compound, system, theory, remark, "R(Si-O) in the transition-state geometry, new bond [Å]", "R(N-Zn) in the transition-state geometry, new bond [Å]", TS bond length of the Si–N bond that is cleaved [Å], lower bound on the imaginary mode frequency at the first-order saddle point [1/cm]
clean wurtzite ZnO(10-10) surface, "reaction SiH2(NEt2)2 → SiH2(NEt2)* + NEt2* (dissociative adsorption), surface cell area 1.34 nm²", r2SCAN+rVV10, crowded by its periodic images; the saddle may be that of another motion, 1.64, 1.95, 2.88, 45